- BaSbAs (P2_1/m): GGA-PBEsol calculated band gap 0.00 eV
- CuC2N3 (Pnma), at 8 GPa: HSE calculated band gap 3.32 eV
- KBa2BiO5 (Immm): DD-RSH-CAM calculated band gap 4.51 eV
- inverse perovskite Ti3InN, -2.4% biaxial strain in the (111) plane: WC calculated band gap 0.00 eV
- Ba2Ca2PBiS (I4mm): HSE calculated band gap 0.97 eV
- Nb2Fe3Ni (R-3m), spins up-up-down: LDA (VWN) calculated band gap 0.00 eV
- cubic Laves phase NpOs2: HSE calculated band gap 0.00 eV [experiment: band gap = 0 eV (a metal, no gap)]
- KGdSSe (R3m): LC-ωPBE calculated band gap 7.40 eV